| Crystal | Case | Theory | Remark | Result |
|---|---|---|---|---|
| amorphous indium-zinc oxide (1:5 In:Zn) | O atom (bonded to 1 In and 3 Zn; 3.13 Å from the defect) at an O vacancy with one H 2.2 Å away (charge -1; as H on metal; the missing O was bonded to 4 Zn; the metals nearest to the vacant site are Zn at 1.6 Å, Zn at 1.6 Å, Zn at 1.9 Å, Zn at 2.3 Å and Zn at 3.4 Å) | r2SCAN | such values missed their lab check; a learned potential made the glass; it may ionize in a larger cell; metals trap two of the electrons, and in HSE06 such forms are almost never as stable as charge +1 | ¹⁷O quadrupole coupling C_Q (eQV_zz/h) -2.29 MHz; EFG asymmetry parameter η 0.66 |
| amorphous indium-gallium oxide (1:1 In:Ga) | O atom (bonded to 2 In and 1 Ga; 3.42 Å from the defect) at an O vacancy (charge 0; the missing O was bonded to 3 Ga; nearest metals Ga at 1.4 Å, Ga at 1.9 Å, Ga at 2.3 Å, In at 3.4 Å and Ga at 3.7 Å) | LAK on r2SCAN geometries | such values missed their lab check; a learned potential made the glass | ¹⁷O quadrupole coupling C_Q (eQV_zz/h) 5.38 MHz |
| amorphous In-Ga oxide (In:Ga = 1:5) | O atom (bonded to 3 Ga; 2.98 Å from the defect) at an O vacancy (charge 0; the missing O was bonded to 3 Ga; nearest metals Ga at 1.5 Å, Ga at 1.6 Å, Ga at 2.3 Å, In at 3.5 Å and Ga at 3.7 Å) | r2SCAN | such values missed their lab check; a learned potential made the glass | ¹⁷O quadrupole coupling C_Q (eQV_zz/h) 5.80 MHz; EFG asymmetry parameter η 0.64 |
| amorphous In-Ga-Zn oxide (In:Ga:Zn = 2:3:1) | O atom (bonded to 2 In and 2 Ga at 1.89 to 2.52 Å), defect-free, quenched sample 8 | r2SCAN | such values missed their lab check; a learned potential made the glass | ¹⁷O quadrupole coupling C_Q (eQV_zz/h) 3.54 MHz; EFG asymmetry parameter η 0.57 |
| amorphous In-Ga-Zn oxide (In:Ga:Zn = 3:1:1) | O atom (bonded to 3 In and 1 Ga; 3.59 Å from the defect) at an O vacancy holding two H (charge +2; as one H on metal and a hydroxyl; the missing O was bonded to 4 In; nearest metals In at 2.1 Å, In at 2.5 Å, In at 2.6 Å, In at 3.1 Å and In at 3.7 Å) | HSE06 on r2SCAN geometries | such values missed their lab check; a learned potential made the glass | ¹⁷O quadrupole coupling C_Q (eQV_zz/h) 2.50 MHz |
| amorphous indium-gallium oxide (3:1 In:Ga) | O atom (bonded to 2 In and 2 Ga; 3.76 Å from the defect) at an O vacancy (charge +2; the missing O was bonded to 4 In; nearest metals In at 2.2 Å, In at 2.4 Å, In at 2.7 Å, In at 2.7 Å and In at 3.3 Å) | r2SCAN | such values missed their lab check; a learned potential made the glass; includes a lasting rearrangement of the glass | ¹⁷O quadrupole coupling C_Q (eQV_zz/h) -2.29 MHz; EFG asymmetry parameter η 0.47 |
| amorphous gallium-zinc oxide (1:1 Ga:Zn) | O atom (bonded to 2 Ga and 2 Zn; 3.75 Å from the defect) at interstitial H (charge -1; as a hydroxyl; nearest metals Zn at 2.2 Å, Zn at 2.4 Å, Ga at 2.5 Å, Ga at 3.0 Å and Ga at 3.0 Å) | LAK on r2SCAN geometries | such values missed their lab check; a learned potential made the glass; metals trap two of the electrons; includes a lasting rearrangement of the glass; the sign means little, as η is near 1 | ¹⁷O quadrupole coupling C_Q (eQV_zz/h) -1.93 MHz |
| amorphous Ga-Zn oxide (Ga:Zn = 1:5) | O atom (bonded to 4 Zn; 3.89 Å from the defect) at interstitial H (charge -1; as H on metal; nearest metals Zn at 1.7 Å, Zn at 1.7 Å, Ga at 2.9 Å, Zn at 3.2 Å and Zn at 3.2 Å) | r2SCAN | such values missed their lab check; a learned potential made the glass; usually not the lowest form at this charge | ¹⁷O quadrupole coupling C_Q (eQV_zz/h) -1.69 MHz; EFG asymmetry parameter η 0.50 |